{"compound": "Ba3O2Se", "space_group": "P-3m1", "method": "PBEsol", "reciprocal of the direction-averaged inverse hole effective mass [m_0]": 0.694, "polycrystalline shear modulus in the Voigt-Reuss-Hill approximation [GPa]": 29.44, "Hill-averaged Young's modulus [GPa]": 75.79, "elastic constant C11 [GPa]": 92.11, "elastic constant C12 [GPa]": 44.41}
{"compound": "MgCa2TeO6", "space_group": "Fm-3m", "method": "SevenNet-l3i5 (machine-learned potential)", "remark": "without LO-TO splitting", "maximum zone-center phonon frequency (no LO-TO splitting) [cm⁻¹]": 822}
{"compound": "SnGeS2", "system": "sheet", "method": "PBE0@PBE", "remark": "doubtful", "E_vac − E_CBM [eV]": 2.6}
{"compound": "InCu3O2", "space_group": "R-3m", "method": "r²SCAN", "volume [A^3/atom]": 16}
{"compound": "SnSiO4", "space_group": "F-43m", "method": "PBE", "remark": "doubtful", "reciprocal of the direction-averaged inverse hole effective mass [m_0]": 2.497}
{"compound": "In2O", "space_group": "Pn-3m", "method": "revTPSS", "DOS near EF (about ±0.2 eV) [states/eV per atom]": 0.511}
{"compound": "BaSrSnTiO6", "space_group": "Pmmm", "method": "LAK", "remark": "doubtful: it includes the strain energy of another functional's geometry", "E_f [eV atom⁻¹]": -3.0}
{"compound": "MnFeCo2", "space_group": "Imm2", "system": "+2.4% biaxial strain in the (001) plane, other dimensions held", "method": "PET-OMat-S (machine-learned potential)", "strain energy [meV per atom]": 14.73, "⟨σ∥⟩ (tension positive) [GPa]": 8.232}
{"compound": "Pb2SnHfO6", "space_group": "P4/mmm", "method": "PBEsol", "calculated smallest direct gap [eV]": 2.361}
{"compound": "InGaTe2", "space_group": "P63mc", "method": "PBE+D3(BJ)", "volume [A^3/atom]": 33}
{"compound": "SnPb3CGe3", "space_group": "Cm", "method": "PBE", "E_f [eV atom⁻¹]": 0.5}
{"compound": "thortveitite-type Mg2As2O7", "space_group": "C2/m", "method": "PBE", "electron band mass [m_0]": 0.38}